r2SCAN+rVV10 predicts that Rh(001) on AlF3(10−10) (rhombohedral trifluoride structure) (remark: this method failed a lab check: a work of adhesion's change between two substrates) has a work of separation (WoS) of 0.27 J m⁻², a work of adhesion (limited to the metal's work of cohesion) of 0.27 J m⁻² and a contact angle θ of 156 deg.
r2SCAN+rVV10 with HSE06 band edges gives the cubic Rb₂PtCl₆(111)/triclinic Fe₃Al₂Si₃(001) interface a valence band offset E$_v$(Rb$_2$PtCl$_6$) − E$_v$(Fe$_3$Al$_2$Si$_3$) of -1.90 eV and a conduction band offset E$_c$(Rb$_2$PtCl$_6$) − E$_c$(Fe$_3$Al$_2$Si$_3$) of 0.11 eV.